Computed values

## minium (Pb3O4), Br incorporated on the O sublattice (site 1 of 2), substituted fraction x = 1/16
r2SCAN results
lattice parameter c: 6.740 Å
average distance from the dopant site to its 3 nearest neighbors: 2.914 Å
relative change in mean atomic volume: 4.875 %

## kotulskite (PdTe) (P6_3/mmc), Bi incorporated on the Pd sublattice, 12.5% Bi doping
r2SCAN results
lattice parameter c: 5.862 Å
average distance from the dopant site to its 8 nearest neighbors: 3.117 Å
relative change in mean atomic volume: 7.983 %

## Ga2MnO4 (I-4), Au incorporated on the Mn sublattice, substituted fraction x = 1/5
r2SCAN results
lattice parameter c: 8.086 Å
average distance from the dopant site to its 4 nearest neighbors: 2.437 Å
relative change in mean atomic volume: -0.356 %

## Ni4Pt3Fe6Mn (P4mm), Co incorporated on the Fe sublattice (site 4 of 6), 16.7% Co doping
r2SCAN results
remark: doubtful
lattice parameter c: 24.70 Å

## Fe2PtPdSi2 (P4mm), Os substituting for Fe, 1 in 8
r2SCAN results
lattice parameter c: 6.293 Å
average distance from the dopant site to its 8 nearest neighbors: 2.507 Å
relative change in mean atomic volume: 2.265 %

## Ba2S5O (C2)
HSE06 results
remark: doubtful: two programs disagree under PBEsol
lattice parameter c: 7.613 Å

## GaAuMg2Sr (I4mm), Ag incorporated on the Mg sublattice, substituted fraction x = 1/10
r2SCAN results
lattice parameter c: 11.98 Å
average distance from the dopant site to its 8 nearest neighbors: 2.949 Å
relative change in mean atomic volume: -1.050 %